formula, space group, case, functional, remark, result
Pb7Sn3, C2/m, biaxially strained by -2% in the (001) plane, DFT-HSE06, -, "D(E) averaged from about 0.2 eV below to about 0.2 eV above EF 0.457 states/eV per atom; average in-plane normal stress (+ tensile, − compressive) -1.203 GPa"
RhAgCu4, P4/mmm, -, rev-vdW-DF2, -, D(E) averaged from about 0.2 eV below to about 0.2 eV above EF 0.686 states/eV per atom
AuRhTi, C2/c, cell parameters taken from TiRhCu, DFT-HSE06, -, D(E) averaged from about 0.2 eV below to about 0.2 eV above EF 0.232 states/eV per atom
MgHfRuAu, F-43m, -, rSCAN, -, D(E) averaged from about 0.2 eV below to about 0.2 eV above EF 0.530 states/eV per atom; average band velocity magnitude at EF 5.674 10⁵ m/s
Ta3Al2Si4, C2, on the lattice of Mo3Al2Si4, TM, -, D(E) averaged from about 0.2 eV below to about 0.2 eV above EF 0.171 states/eV per atom
F6FeTa, Fm-3m, -, WC, -, D(E) averaged from about 0.2 eV below to about 0.2 eV above EF 0.595 states/eV per atom; spin polarization near the Fermi level -100 %; maximum local spin moment 3.208 Bohr magnetons
YbPdAu4, F-43m, -, MS1, doubtful, D(E) averaged from about 0.2 eV below to about 0.2 eV above EF 0.213 states/eV per atom
AgMgSn2Sr, I-4m2, "+3% strain along the [001] axis, no transverse cell relaxation", DFT-r2SCAN, -, D(E) averaged from about 0.2 eV below to about 0.2 eV above EF 0.218 states/eV per atom; energy relative to the unstrained structure 7.090 meV per atom; stress along the uniaxial loading direction (positive for tension) 2.722 GPa